DFT results

Formula  Symmetry  Functional  Valence band maximum below the vacuum level [eV]
ZnAlAsS(11-20) surface  R3m  r²SCAN+rVV10  5.75